First-principles data

PBEsol+DMFT predicts that HfRhPtAu (Pmmm) has a calculated energy band gap of 0.00 eV.
HSE12+SOC predicts that LaAgZnGa2 (I-4m2) has a calculated energy band gap of 0.00 eV.
hybrid DFT (HSE06) gives Sn2TiSiO6 (R3) (in the Sn2HfSiO6 lattice) a calculated energy band gap of 2.35 eV.
hybrid DFT (HSE06) gives Ta3V3Se4 (Amm2) a calculated energy band gap of 0.00 eV.
hybrid DFT (HSE06) predicts that LaPtGe3 (I4mm) (+3% strain along [001], no Poisson relaxation) has a calculated energy band gap of 0.00 eV.
sX-LDA gives In2Al4P3Sb3 (P3m1) a calculated energy band gap of 0.63 eV.
v2-sregTM predicts that Sr2Au (Cmce) has a calculated energy band gap of 0.00 eV.
hybrid DFT (HSE06) predicts that Al3P2As (Imm2) has a calculated energy band gap of 2.15 eV.